{"compound": "tetragonal ordered AgIn0.5Ga0.5Te2", "space_group": "I-42m", "method": "DFT-r2SCAN", "bulk modulus B0 [GPa]": 44}
{"compound": "tetragonal Mg2Pt9Ir", "space_group": "P4/mmm", "method": "DFT-HSE06", "remark": "doubtful", "bulk modulus B0 [GPa]": 217}
{"compound": "monoclinic La6Bi3PSe2", "space_group": "C2/m", "method": "DFT-r2SCAN", "bulk modulus B0 [GPa]": 60}
{"compound": "PbGe4O9", "space_group": "C2", "method": "MACE-MPA-0 (machine-learned potential)", "bulk modulus B0 [GPa]": 106}
{"compound": "tetragonal Ti3Pb", "space_group": "I4/mmm", "method": "PET-OMAD-S (machine-learned potential)", "bulk modulus B0 [GPa]": 109}
{"compound": "cubic Mo3Cu", "space_group": "Pm-3n", "method": "PET-OMAD-S (machine-learned potential)", "bulk modulus B0 [GPa]": 231}
{"compound": "monoclinic RbInAs", "space_group": "C2/m", "method": "DFT-PBEsol", "bulk modulus B0 [GPa]": 25}
{"compound": "SnSb4Se7", "space_group": "P-3m1", "method": "r2SCAN+rVV10", "bulk modulus B0 [GPa]": 38}
{"compound": "rhombohedral W6Cu7", "space_group": "R-3m", "method": "DFT-r2SCAN", "bulk modulus B0 [GPa]": 259}
{"compound": "tetragonal Nb8Ru3Zn", "space_group": "P4/mmm", "method": "DFT-PBEsol", "bulk modulus B0 [GPa]": 214}
{"compound": "tetragonal RbLiHgSe2", "space_group": "I-4m2", "method": "DFT-r2SCAN", "bulk modulus B0 [GPa]": 24}
{"compound": "NbW4Mo5", "space_group": "P4/mmm", "method": "DFT-PBEsol", "bulk modulus B0 [GPa]": 289}
{"compound": "trigonal Zr3NbAl2C2", "space_group": "P3m1", "method": "DFT-r2SCAN", "bulk modulus B0 [GPa]": 142}
{"compound": "orthorhombic RhInCu2", "space_group": "Pmm2", "method": "PET-OMAD-S (machine-learned potential)", "bulk modulus B0 [GPa]": 142}
{"compound": "trigonal Ga4N2AsSb", "space_group": "P3m1", "method": "MACE-MPA-0 (machine-learned potential)", "bulk modulus B0 [GPa]": 49}
{"compound": "orthorhombic PdAg", "space_group": "Pmmn", "method": "DFT-HSE06", "bulk modulus B0 [GPa]": 124}
{"compound": "orthorhombic CuCoSnSe4", "space_group": "Imma", "system": "on the lattice of CuCoSnS4", "method": "DFT-PBEsol", "bulk modulus B0 [GPa]": 165}
{"compound": "cubic KB6 (potassium hexaboride)", "space_group": "Pm-3m", "method": "DFT-r2SCAN", "bulk modulus B0 [GPa]": 140}
{"compound": "tetragonal Sc4CP2", "space_group": "I4/mmm", "method": "DFT-r2SCAN", "bulk modulus B0 [GPa]": 105}
{"compound": "tetragonal Nb2CoZn", "space_group": "P4/mmm", "method": "DFT-PBEsol", "bulk modulus B0 [GPa]": 180}
{"compound": "rhombohedral Sr2LaTaO6", "space_group": "R-3", "method": "DFT-PBEsol", "bulk modulus B0 [GPa]": 128}
{"compound": "rhombohedral BaAg2Ga", "space_group": "R-3m", "method": "PET-OMAD-S (machine-learned potential)", "bulk modulus B0 [GPa]": 44}
{"compound": "NaMg2AlSe4", "space_group": "I-42m", "method": "SG4", "bulk modulus B0 [GPa]": 35}
{"compound": "tetragonal Rb2CdGeTe4", "space_group": "I-42m", "method": "DFT-r2SCAN", "bulk modulus B0 [GPa]": 18}
{"compound": "rhombohedral Ga5Al2As4Sb3", "space_group": "R3m", "method": "PET-OMAD-S (machine-learned potential)", "bulk modulus B0 [GPa]": 56}
{"compound": "hexagonal NbFeAs", "space_group": "P-62m", "method": "DFT-PBEsol", "remark": "not the ground state", "bulk modulus B0 [GPa]": 230}
{"compound": "LaAu", "space_group": "Pm-3m", "method": "PET-OMat-S (machine-learned potential)", "bulk modulus B0 [GPa]": 66}
{"compound": "tetragonal Ti2MnIr2CoAl2", "space_group": "P-4m2", "method": "MACE-MPA-0 (machine-learned potential)", "bulk modulus B0 [GPa]": 187}
{"compound": "rhombohedral ordered Hg0.8Zn0.2Se0.2Te0.8", "space_group": "R3m", "method": "SevenNet-l3i5 (machine-learned potential)", "bulk modulus B0 [GPa]": 36}
{"compound": "rock-salt thorium mononitride", "space_group": "Fm-3m", "method": "DFT-PBEsol", "bulk modulus B0 [GPa]": 193, "experiment": "bulk modulus 175 GPa (NaCl-type, synchrotron XRD)"}
{"compound": "orthorhombic MnCoNi2", "space_group": "Pmmm", "method": "MEAM (force field)", "bulk modulus B0 [GPa]": 182}
{"compound": "orthorhombic CaS2 (calcium disulfide)", "space_group": "Pna21", "method": "r2SCAN+D3(BJ)", "bulk modulus B0 [GPa]": 53}